crystal; space group; case; functional; remark; result
BaB4O7; Pnma; (100) surface, ending in 2 O over 2 B, from the bulk band edges; DFT-r2SCAN; -; electron affinity -0.67 eV
lithium orthomolybdate (Li₂MoO₄); R3̄; (101̄1)-oriented surface, O (out of LiO) termination above Li, Li, O, Mo, O, O and O, from the bulk band edges; DFT-r2SCAN; -; ionization energy 7.98 eV
W3Mo; P2/m; (010) surface, ending in 2 W over WMo; DFT-r2SCAN; -; work function 4.86 eV
CrOF; Pmmn; (001) surface, ending in F over Cr, from the bulk band edges; DFT-HSE06; -; electron affinity 4.38 eV
CaBi₆V₄O₂₀; P1̄; fluorine replacing oxygen (F_O), Wyckoff site 2i, x = 0.25, y = 0.19, z = 0.76; r2SCAN with HSE06 band edges; -; "transition level above valence band (+1/0) 2.90 eV; transition level below conduction band (+1/0) 1.08 eV"
Sb₀.₂₀₈Bi₁.₇₉₂S₃; Pnma; random substitutional alloy; r2SCAN+rVV10; -; volume 25.1 Å³/atom
BaCu2GeS4; P3121; Co on Cu's site; r2SCAN with HSE06 band edges; further charges may be stable; "zero phonon line (electron capture at charge +1) 1.45 eV; relaxation energy (electron capture at charge +1) 0.24 eV; mean phonon energy (electron capture at charge +1) 26 meV; lower bound on the Huang Rhys factor (electron capture at charge +1) 9.3; classical barrier to nonradiative capture (electron capture at charge +1) 1.50 eV; emission peak if radiative (electron capture at charge +1) 1.21 eV"
kesterite Ag₂ZnSnTe₄; -; (001)-oriented surface, a half layer of AgZn termination above 2 Te; r2SCAN+rVV10; -; "mean surface energy 0.59 J/m²; filled surface states above valence top 0.14 eV; mean tensile surface stress averaged over directions 0.2 N/m"
anatase (titanium(IV) oxide); -; magnesium replacing titanium (Mg_Ti); DFT-HSE06; the host may rearrange around Mg_Ti(+1); net spin moment (charge +1) 1 μB
garnet Y₃Al₅O₁₂; Ia3̄d; Siᵢ diffusion, q=+2; DFT-HSE06; "1 of the search's elastic bands or relaxations gave no result, which could hide a lower path; In r2SCAN a form with the displaced host atom further from the guest, or the host further rearranged, lies up to 0.4 eV below the lowest compact form"; migration barrier (in all three dimensions) 1.33 eV
Be2SnGeAs4; I-4; Dy on Sn's site; DFT-HSE06; 4f levels left out; "transition level above valence band (0/-1) 0.03 eV; transition level below conduction band (0/-1) 1.28 eV"
NbRuB; Pmma; single Nb ↔ Ru site swap, charge: 0; DFT-r2SCAN; -; energy to exchange two nearby atoms 1.49 eV
lithium metagermanate (Li₂GeO₃); Cmc2₁; fluorine replacing oxygen (F_O), Wyckoff position 8b at (0.15, 0.18, 0.4); r2SCAN with HSE06 band edges; -; "transition level above valence band (+1/-1) 4.04 eV; transition level below conduction band (+1/-1) 1.63 eV"
C7H7NO5U; P-1; (01-1) surface, ending in H (out of CH) over H, C, half a plane of C, H, C, O, C (out of CH) and HN, from the bulk band edges; DFT-HSE06; -; electron affinity 2.93 eV
Mg2SCl2; P-3m1; -; r2SCAN+rVV10; -; "layer thickness between outermost nuclei 5.73 Å; layer strain when freed 0.0 %; layer spacing in the crystal 8.81 Å; shortest contact between layers 3.74 Å"
zinc blende boron nitride; -; Wᵢ diffusion, q=+2; RPA+ on r2SCAN's orbitals; this method missed its lab check; migration barrier (in all three dimensions) 2.06 eV